Simulation summary

low-k organosilicate glass (SiCOH) with a 1:1 CH3:Si ratio (Si$_{22}$C$_{22}$O$_{33}$H$_{66}$ supercell), reaction Si-O + H2O → Si-OH + H-O of one molecule with one Si-O bond, a single typical 1.63 Å bond between the attacked Si (bound to 3 O, 1 C) and the leaving O (bound to 2 Si, bond angle 148°) / r²SCAN+rVV10 (remark: this method missed its lab check on reaction energies; the glass is a bond-switching model) / G(products) − G(reactants) at 25 °C with each gas at 1 bar 0.59 eV / G(products) − G(reactants) at 400 °C with each gas at 1 bar 1.18 eV / G(products) − G(reactants) at 900 °C with each gas at 1 bar 1.92 eV
non-crystalline SiBCN with 8 atom % H (represented by Si$_{28}$B$_{24}$N$_{54}$C$_{8}$H$_{10}$), reaction Si-C + HF → Si-F + H-C of one molecule with one Si-C bond, one bond chosen for a low TS, 1.9 Å long, coordination 3 N + 1 C at the attacked Si and 2 B + 2 Si at the leaving C, angles to the bond at that C 91°, 109°, 118° / r²SCAN+rVV10 (remark: this method missed its lab check on reaction energies; the glass is a bond-switching model; this glass's gap and easiest reactions may be those of defects; the molecule splits at another bond first; the attacked bond doesn't fully break) / G(products) − G(reactants) at 25 °C with each gas at 1 bar 0.41 eV / G(products) − G(reactants) at 400 °C with each gas at 1 bar 0.99 eV / G(products) − G(reactants) at 900 °C with each gas at 1 bar 1.74 eV
SiN:H (amorphous, H content 20 at.%, model Si$_{44}$N$_{62}$H$_{26}$), reaction Si-H + HF → Si-F + H2 of one molecule with one Si-H bond, for one representative 1.47 Å bond, attacked Si with Si–H 1.47 Å and Si–N 1.72, 1.75 and 1.85 Å, leaving H bonded to 1 Si / r²SCAN+rVV10 (remark: this method missed its lab check on reaction energies; the glass is a bond-switching model) / reaction free energy ΔG (T = 25 °C, p = 1 bar for each gas, byproduct desorbed into the gas) -1.45 eV / reaction free energy ΔG (T = 400 °C, p = 1 bar for each gas, byproduct desorbed into the gas) -1.37 eV / reaction free energy ΔG (T = 900 °C, p = 1 bar for each gas, byproduct desorbed into the gas) -1.29 eV
organosilicate glass (SiCOH) with one methyl group to three Si (modelled as Si30C10O55H30), reaction Si-O + H2O → Si-OH + H-O of one molecule with one Si-O bond, at one 1.6 Å bond picked as typical, with the attacked Si bonded to 4 O, and the leaving O to 2 Si at an angle of 164° to the bond / r²SCAN+rVV10 (remark: this method missed its lab check on reaction energies; the glass is a bond-switching model) / G(products) − G(reactants) at 25 °C with each gas at 1 bar 0.94 eV / G(products) − G(reactants) at 400 °C with each gas at 1 bar 1.56 eV / G(products) − G(reactants) at 900 °C with each gas at 1 bar 2.35 eV
amorphous Zn2SiO4, reaction Zn-O + H2O → Zn-OH + H-O of one molecule with one Zn-O bond, at one 2.09 Å bond picked for a low product, with the attacked Zn bonded to 4 O, and the leaving O to 1 Si and 2 Zn at angles of 97° and 137° to the bond / r²SCAN+rVV10 (remark: this method missed its lab check on reaction energies; a learned potential made the glass; other bonds change too; the search is unsure in glasses with a metal; includes a settling of the glass itself) / G(products) − G(reactants) at 25 °C with each gas at 1 bar -1.04 eV / G(products) − G(reactants) at 400 °C with each gas at 1 bar -0.39 eV / G(products) − G(reactants) at 900 °C with each gas at 1 bar 0.44 eV
non-crystalline SiOCN with 11 atom % H (represented by Si$_{40}$O$_{40}$N$_{18}$C$_{10}$H$_{14}$), reaction Si-O + H2O → Si-OH + H-O of one molecule with one Si-O bond, at a single typical bond 1.63 Å long, where the attacked Si has 2 Si–O, 1 Si–N and 1 Si–C bonds and the leaving O has 2 O–Si bonds 126° apart / r²SCAN+rVV10 (remark: this method missed its lab check on reaction energies; the glass is a bond-switching model; the attacked bond doesn't fully break) / G(products) − G(reactants) at 25 °C with each gas at 1 bar 1.44 eV / G(products) − G(reactants) at 400 °C with each gas at 1 bar 2.07 eV / G(products) − G(reactants) at 900 °C with each gas at 1 bar 2.86 eV
Si$_{32}$C$_{16}$O$_{48}$H$_{32}$ model of organosilicate glass (SiCOH) in which one bridge in four is CH$_{2}$, reaction Si-C + H2 → Si-H + H-C of one molecule with one Si-C bond, one site picked for a low-lying product, d(Si–C) = 1.87 Å, attacked Si bound to 2 O + 2 C, leaving C to 2 H + 2 Si, ∠Si–C–X = 107°, 111°, 116° / r²SCAN+rVV10 (remark: this method missed its lab check on reaction energies; the glass is a bond-switching model) / G(products) − G(reactants) at 25 °C with each gas at 1 bar 0.42 eV / G(products) − G(reactants) at 400 °C with each gas at 1 bar 0.89 eV / G(products) − G(reactants) at 900 °C with each gas at 1 bar 1.52 eV
OSG (SiCOH) with two methyl groups per three Si atoms (modeled as Si$_{27}$C$_{18}$O$_{45}$H$_{54}$), reaction Si-O + H2S → Si-SH + H-O of one molecule with one Si-O bond, a single typical 1.62 Å bond between the attacked Si (bound to 3 O, 1 C) and the leaving O (bound to 2 Si, bond angle 150°) / r²SCAN+rVV10 (remark: this method missed its lab check on reaction energies; the glass is a bond-switching model) / G(products) − G(reactants) at 25 °C with each gas at 1 bar 1.51 eV / G(products) − G(reactants) at 400 °C with each gas at 1 bar 2.10 eV / G(products) − G(reactants) at 900 °C with each gas at 1 bar 2.85 eV